DFT results

We ran r2SCAN meta-GGA on V12Ge3P (space group Pmmm) and found that its per-atom electron population of the occupied P(3p) states is 3.8 and its occupied P 3p band centre relative to EF is -4.86 eV.
We ran r2SCAN meta-GGA on MnPd6Sb (space group P4/mmm) and found that its per-atom electron population of the occupied Mn(3d) states is 5.4, its occupied Mn 3d band centre relative to EF is -2.99 eV, its per-atom electron population of the occupied Pd(4d) states is 9.4, its occupied Pd 4d band centre relative to EF is -2.69 eV, its per-atom electron population of the occupied Sb(5s) states is 1.6 and its occupied Sb 5s band centre relative to EF is -9.80 eV.
When Zr2Ni2Ga (space group Immm) is calculated with r2SCAN meta-GGA, the per-atom electron population of the occupied Ga(4p) states is 2.7 and the occupied Ga 4p band centre relative to EF is -2.93 eV.
When AgPb2TeO6 (space group R3) is calculated with r2SCAN meta-GGA, the per-atom electron population of the occupied Ag(4d) states is 9.8, the occupied Ag 4d band centre relative to EF is -1.87 eV, the per-atom electron population of the occupied Pb(6s) states is 1.8, the occupied Pb 6s band centre relative to EF is -5.93 eV, the per-atom electron population of the occupied Pb(6p) states is 0.9 and the occupied Pb 6p band centre relative to EF is -3.63 eV.
We ran r2SCAN meta-GGA on Ti2RhAu6 (space group C2/m) and found that its per-atom electron population of the occupied Ti(3d) states is 2.8, its occupied Ti 3d band centre relative to EF is -2.55 eV, its per-atom electron population of the occupied Rh(4d) states is 8.5, its occupied Rh 4d band centre relative to EF is -2.81 eV, its per-atom electron population of the occupied Au(5d) states is 9.6 and its occupied Au 5d band centre relative to EF is -5.06 eV.
We ran r2SCAN meta-GGA on BaZnSi3O8 (space group P-1) and found that its per-atom electron population of the occupied Ba(5p) states is 5.9, its Ba 5p-band center vs. VBM (occupied states) is -10.34 eV, its per-atom electron population of the occupied Zn(3d) states is 9.9, its Zn 3d-band center vs. VBM (occupied states) is -3.43 eV, its per-atom electron population of the occupied Si(3p) states is 0.9 and its Si 3p-band center vs. VBM (occupied states) is -4.70 eV.
We ran r2SCAN meta-GGA on Sr3Rh2Ga9 (space group Immm) and found that its per-atom electron population of the occupied Rh(4d) states is 8.5, its occupied Rh 4d band centre relative to EF is -2.27 eV, its per-atom electron population of the occupied Ga(4s) states is 1.2, its occupied Ga 4s band centre relative to EF is -6.36 eV, its per-atom electron population of the occupied Ga(4p) states is 2.3 and its occupied Ga 4p band centre relative to EF is -2.96 eV.
We ran r2SCAN meta-GGA on CaB2S4 (space group Cc) and found that its per-atom electron population of the occupied B(2p) states is 2.3, its per-atom electron population of the occupied S(3p) states is 4.5 and its S 3p-band center vs. VBM (occupied states) is -2.61 eV.